When Sn$_{2}$Nb$_{2}$O$_{7}$ (100) (space group C2/c, monoclinic) is calculated with r²SCAN+rVV10, the ionization potential is 5.5 eV.
We ran r2SCAN on a neutral nitrogen vacancy defect in HfMn$_{2}$N (space group P4/nmm, tetragonal) and found that its total magnetic moment change ΔM upon vacancy formation is 0.30 μ_B.